DFT results

Q: What does r2SCAN give for tetragonal Ti₃Mo₂N₅ (space group I4/mmm)?
A: The formation energy from the elements is -1.27 eV/atom.

Task: estimate the SevenNet-l3i5 (machine-learned potential) result for trigonal GaSc₃Y₂N₆ (space group P3m1).
Answer: formation energy from the elements -1.51 eV/atom

Q: What does LAK give for tetragonal NbHfO₄ (space group P-4m2) (remark: doubtful: it includes the strain energy of another functional's geometry)?
A: The formation energy from the elements is -3.27 eV/atom.

Task: estimate the PBE result for hexagonal Ti₂CO (space group P-6m2).
Answer: formation energy from the elements -1.50 eV/atom

Task: estimate the PBE result for half-Heusler BiPdY.
Answer: formation energy from the elements -0.95 eV/atom

Q: What does LDA give for hexagonal Hg₂Na₂CTe (space group P-6m2)?
A: The formation energy from the elements is 0.65 eV/atom.

Task: estimate the rVV10 result for trigonal ordered In₀.₂₅Ga₀.₇₅S (space group P3m1).
Answer: formation energy from the elements -0.70 eV/atom

Q: What does PBEsol give for orthorhombic Mg₃HgS₂Se₂ (space group Cmm2)?
A: The formation energy from the elements is -1.02 eV/atom.